formula	symmetry	case	method	result
MgAg8In2	C2/m	(001) surface, 12.6 Å film	MS-PBEl	work function 4.00 eV
Cr4SbSe8	R-3m	neutral hydrogen interstitial defect (H_i), 26-atom cell	DFT-r2SCAN	mean density of states in a window of roughly ±0.4 eV centred on E_F 0.292 states/eV per atom; spin polarisation in the vicinity of the Fermi level 77.45 %; M_tot per cell 23.07 μB; largest local magnetic moment (spin contribution) 3.237 μB
CoCuO3	R-3	-	CHGNet 0.3.0 (machine-learned potential)	bulk modulus B_0 125 GPa
V2Ni8AlGa	P-1	-	DFT-r2SCAN	average nearest-neighbor distance around Ga (CN = 12) 2.516 Å
Ca3N2	C2/m	-	DFT-r2SCAN	shortest nearest-neighbor distance 2.318 Å
Ba8Ca	I4/mmm	-	DFT-HSE06	computed energy band gap 0.00 eV
Cu2CdSiS4	I-42m	(100)-oriented surface, 5.4 Å film	DFT-r2SCAN	E_vac − E_CBM 4.62 eV
Ag3Cu2	P4mm	-	r2SCAN+D3(BJ)+SOC	mean density of states in a window of roughly ±0.2 eV centred on E_F 0.287 states/eV per atom
Nb3Au	P4/mmm	substitutional silver on the gold site (AgAu), 1 in 8	DFT-r2SCAN	mean density of states in a window of roughly ±0.4 eV centred on E_F 0.865 states/eV per atom
D03 Fe3Ga	Fm-3m	Al substituting for Fe (next to 8 Fe), 1 in 24	DFT-PBEsol	unit-cell parameter a 5.672 Å; mean dopant-site bond length (CN = 8) 2.462 Å; lattice volume change on a per-atom basis 0.235 %
BaSr4SnS6	C2/m	-	PET-MAD-S 1.6 (machine-learned potential)	heat of formation -2.13 eV per atom
WC-type ZrTe	-	substitutional sodium on the zirconium site (NaZr), 1 in 18	DFT-PBEsol	mean density of states in a window of roughly ±0.4 eV centred on E_F 0.428 states/eV per atom